We ran rev-vdW-DF2 on Rh(CO)* on Rh(111) (remark: this method missed its lab check) and found that its ΔE_f [Rh(s), CH4(g), H2O(g), H2(g) reference] is 2.05 eV. We ran PBEsol on r²SCAN geometries on vacancy-mediated Mg diffusion in nickel monoaluminide [Pm-3m] (Al-substitutional, in a pair with V_Al, rich limits at Δμ_i = 0 or zero vacancy formation energy, whichever is reached first, without other compounds) (remark: the same calculation in r2SCAN missed its lab check; an upper bound; diffusion in real samples may be far faster) and found that its Ni-rich activation energy for diffusion via equilibrium vacancies is 2.83 eV and its Al-rich activation energy for diffusion via equilibrium vacancies is 3.95 eV. When La2Ru3Ge5 [Ibam] (r²SCAN meta-GGA geometry, axes labelled b, a, c from longest to shortest) is calculated with r²SCAN + SOC + Boltzmann transport with a constant relaxation time (remark: the same calculation in r2SCAN missed its lab check on Hall coefficients for a constant mean free path; so anisotropic that a polycrystal's value can lie far from the mean), the ordinary Hall coefficient for B ∥ a and ω_cτ ≪ 1 at 295 K (R_H < 0 for electrons) is 9.14 ×10⁻¹⁰ m³/C, the low-field ordinary Hall constant at 295 K for a field applied along the b direction (positive if hole-like) is 48.7 ×10⁻¹⁰ m³/C, the normal Hall coefficient at 295 K in a weak magnetic field parallel to c (negative for n-type conduction) is -0.201 ×10⁻¹⁰ m³/C and the directional mean of the ordinary Hall coefficient for ω_cτ ≪ 1 at 295 K (R_H < 0 for electrons) is 19.2 ×10⁻¹⁰ m³/C. We ran r²SCAN+rVV10 on a free-standing (100) film of 6 cation layers cut from θ (C2/m) Al2O3 (indexed on a 11.8 × 2.9 × 5.6 Å cell, 2×1 cell, with 2 HF taken up on each face per 33 Å² cell) (remark: not checked against measurements; sensitive to the arrangement of H; the k-mesh can miss a band edge) and found that its ionisation energy (mean of both faces) is 7.13 eV, its mean electron affinity of the two faces is 1.62 eV and its calculated band gap (counting any surface states) is 5.50 eV. We ran PBEsol on r²SCAN geometries on the recoil ejection of O from the surface of bare α-quartz SiO2(0001), closed by siloxane bridges (kick along the outward normal to the O atom, which has 2 O-Si bonds to the surface and is outermost, 1.44 nm² cell at 0 K) (remark: not checked against measurements) and found that its single-point removal energy of neutral O with no geometry optimization is 9.23 eV. When the reaction HfCp(NMe2)3 → C11H22HfN3* + H* (by C-H scission; HfCp(NMe2)3 = (cyclopentadienyl)tris(dimethylamido)hafnium) at a full inhibitor layer of benzenethiol (bound by PhSH → C6H5* + S* + ½ H2; 2.0 per nm²), less one molecule per cell, on clean W(110) (surface cell area 1.48 nm²) is calculated with r²SCAN+rVV10, the transition-state Bader charge of the reacting W atom is 0.23 e, the transition-state Bader charge of the reacting C atom is -0.41 e and the transition-state Bader charge of the reacting H atom is -0.10 e. When gaseous IrBr(CO) (name: bromo(carbonyl)iridium) is calculated with ωB97M-V//ωB97X-D3(BJ), the iridium 5d content of the orbital containing the added electron in the relaxed negative ion is 49 %, the iridium 6s content of the orbital containing the added electron in the relaxed negative ion is 47 % and the rms radius of the anion orbital holding the extra electron after geometry relaxation is 1.6 Å. When Sn_Hf-N_i in m-hafnium dioxide (charge +3, atom: N with 3 O at 1.39 to 1.43 Å, 1 Sn at 2.29 Å and 2 Hf at 2.81 to 2.85 Å, part of the defect) is calculated with PBEsol ΔSCF on r²SCAN geometries (remark: such values missed their lab check), the N 1s BE shift referenced to the nitrogen-on-oxygen defect with charge -1 is 9.40 eV.